Calculated properties

formula, space group, case, functional, remark, result
polar Pca2_1 ZrO2(001) slab between the (110) faces of two tungsten electrodes shorted together, -, "8 cation planes thick, bcc W strained to fit the film, abrupt single-domain model, polarization counted from cubic fluorite, with 1/2 O added for each outermost cation at its top interface, polarized away from the top interface, at the interface that the polarization points toward", r²SCAN+rVV10, not checked against measurements, interplanar distance from the film's interfacial cation layer to the nearest electrode plane 2.56 Å; first-layer buckling of the electrode 0.35 Å; areal Bader charge density of the nearer half of the electrode 0.05 e/nm²; mean Bader charge q_Bader of the film's outermost O -1.26 e; Δz_max of the film's O beyond its outermost cations 0.92 Å
"Si0.5Ge0.5(100)-(2×1), with one H on each dimer atom", -, "etch step (*Si)Ge(OH)3 + H2O(g) + H2O(g) → *SiH + Ge(OH)4(g) + H2O(g) (H2O breaking the last Ge-Si back bond, with a second H2O as the proton's relay; once the site has reacted with 2 H2O), at the Ge that starts bonded to O at 1.78, O at 1.79, O at 1.80 and Si at 2.40 Å, whose 2.40 Å bond breaks, 1.22 nm² cell", transition-state theory on r²SCAN+rVV10, this method missed its lab check on barriers; one random arrangement of the alloy; the relay never takes the proton, log base 10 of the per-second reaction rate constant of the adsorbed species at 25 °C -20.9; log base 10 of the per-second reaction rate constant of the adsorbed species at 250 °C -6.7; log base 10 of the per-second reaction rate constant of the adsorbed species at 600 °C 0.8
h-boron nitride, -, "Be–Si defect pair (Be_B–Si_B), at the measured lattice, charge +1, spin 1/2, about C1 symmetry, nucleus: B with 3 N at 1.42 to 1.46 Å, 1.46 Å from the atom with the most spin", DFT-HSE06, in a test radical the isotropic part was over 25% off the all-electron value, isotropic hyperfine parameter a for ¹¹B -19.1 MHz; A_dip(¹¹B) (A∥ = A_iso + 2A_dip) 3.05 MHz
amorphous Ga-Zn oxide (Ga:Zn = 1:2), -, "O atom (bonded to 3 Ga at 1.87 to 1.89 Å), defect-free, quenched sample 3", LAK on r²SCAN geometries, such values missed their lab check; a learned potential made the glass, NQCC C_Q for ¹⁷O 5.67 MHz
Cu replacing Al at the coincidence interface of RuAl(110) with O-terminated α-quartz SiO2(0001), -, "1.26 nm² of interface per solute atom, surface cell ratio 10:6, relative rotation 0°, residual SiO2 strain 1.1% / -1%", DFT-PBEsol, "the same calculation in r2SCAN missed its lab check; an idealized interface, with no sites tried inside the SiO2; the partner has distorted; the interface was relaxed in a higher electronic state; the conductor would break within itself first; the fracture surfaces are metastable; the bare oxygen-rich face may have a lower form", "Rice-Wang ΔW_sep per solute, solute retained on the cleaved RuAl surface (< 0 embrittling) -0.65 eV"
ordered Ga0.5Al0.5Sb, No. 115, "Nb-for-Al substitution (Nb_Al), ordered compound, μ_i set to the pure elements", rev-vdW-DF2 with HSE06 band edges, not checked against measurements, defect formation energy at mid-gap 2.57 eV; equilibrium charge state for a mid-gap Fermi level 0.00 e
CH3CHOH adsorbed on Ir(111) precovered with 2.9 CH2CHCH2 per nm², -, 1.03 nm² cell, optB88-vdW//rev-vdW-DF2, the same calculation in rev-vdW-DF2 missed its lab check on clean surfaces, "energy of formation from CH4(g), H2O(g) and H2(g) 1.40 eV; adsorption energy penalty vs. the clean surface (positive = weaker binding) 0.29 eV"
A-type lanthanum sesquioxide, -, "Sr–Zr defect pair (Sr_La–Zr_La), most favourable atomic arrangement for each defect charge", DFT-r2SCAN, not checked against measurements, "relaxation volume in charge state 0 -6.1 Å^3; strain derivative of the formation energy in charge state 0 under tensile biaxial strain in the (001) plane 97 meV/%; strain derivative of the defect formation energy for uniaxial stress along [100] (tensile strain positive), charge state 0, minimum over defect orientations -18 meV/%; maximum ∂E_form/∂ε over orientations, uniaxial tension along [100] with lateral relaxation, charge state 0 37 meV/%"
wurtzite aluminium nitride, No. 186, "Zr–vacancy defect pair (Zr_Al–V_Al), charge 0, spin 1, about Cs symmetry, nucleus: N with 3 Al at 1.87 to 1.89 Å, with the most spin, mean of 2 alike", DFT-HSE06, -, ¹⁴N principal hyperfine coupling constant (smallest in magnitude) -4.58 MHz; ¹⁴N principal hyperfine coupling constant (middle by magnitude) -4.71 MHz; ¹⁴N HFC tensor principal value of greatest magnitude 52.3 MHz; core-polarization correction to the ¹⁴N Fermi-contact hyperfine coupling -18.8 MHz
(101) surface of α-cristobalite SiO2 with 4.9 Q³ silanols per nm², -, "reaction O-TaCl3(OH)* + H2O → O-TaCl2(OH)2* + HCl (co-reactant's ligand exchange; following O-H* + TaCl5 → O-TaCl4* + HCl and then O-TaCl4* + H2O → O-TaCl3(OH)* + HCl; the grafted Ta is bonded to one O and one OH of the surface), simulation box cross-sectional area: 1.63 nm2", r²SCAN+rVV10, -, "change in slab dipole per cell along the outward normal from before to after the step, once any volatile product has left 0.08 e Å"
cubic gallium monophosphide, -, "Cd–Mg defect pair (Cd_Ga–Mg_Ga), charge -1, spin 1/2, about Cs symmetry, nucleus: Cd with 4 P at 2.48 to 2.52 Å, part of the defect, 2.52 Å from the atom with the most spin", r²SCAN on HSE06 geometries, the isotropic part lacks core polarization, isotropic part of the hyperfine interaction with cadmium-111 106 MHz; axial hyperfine parameter b of ¹¹¹Cd (defined by A∥ = a + 2b) -24.9 MHz
3C-carborundum, -, "Mn in an interstitial position (Mn_i), q = +2, 5 unpaired spins, without phonon-carrier scattering", PBEsol (partly with r²SCAN force constants) + T-matrix and Boltzmann transport, the same calculation in r2SCAN missed its lab check on dopants that give free carriers; the defect's scattering is probably a little low; leaves out scattering by the defect's spin or reorientation; may not be converged in the phonon mesh, "defect concentration giving Δκ_L/κ_L,0 = −10% at 300 K 4.2e+18 cm⁻³; defect concentration giving Δκ_L/κ_L,0 = −50% at 300 K 6.6e+19 cm⁻³"
splitting of surface-bound SiCl4 into adsorbed SiCl3 and one chlorine adatom on the silicon-terminated (111) face of NiSi2 precovered with 15.6 nickel atoms per square nanometer, -, slab area 1.15 × 10⁻¹⁴ cm² per cell, rev-vdW-DF2, not checked against measurements, "reaction energy relative to isolated adsorbed species, without coadsorbate interactions -1.05 eV"
ordered Hf0.5Zr0.5O2, No. 7, "Si–Ta defect pair (Si_Hf–Ta_Hf), polar o-phase, Hf/Zr on alternating (001) planes, q = +1, defect point group C1", DFT-r2SCAN, -, "interatomic distance d_Si–O from the defect Si, averaged over 4 adjacent O atoms 1.670 Å; total spin moment m_spin 0 Bohr magnetons"
gas-phase abstraction Pt(CH3)3Cp + CH3 → Pt(CH2)(CH3)2Cp + CH4, -, -, r²SCAN-D4//ωB97X-D3(BJ), the same calculation in ωB97M-V missed its lab check on activation energies, ΔH‡(298 K) relative to separated reactants on the doublet surface 30.6 kJ/mol
SiF3N(CH3)2* → N(CH3)2* + SiF3* on the Si-terminated ZrSi2(021) surface (c < a < b), -, -, rev-vdW-DF2, DFT didn't follow the whole path, "d_TS(N-Si), breaking bond 1.84 Å; modulus of the imaginary harmonic frequency of the transition structure on a rigid slab 90 cm⁻¹; net adsorbate charge at the transition state from Bader analysis -0.31 e; ZPE correction to E_a,fwd -0.01 eV"